{"compound": "AuIn3", "space_group": "#194", "method": "DFT (PBEsol)", "V/N [A^3/atom]": 23.3}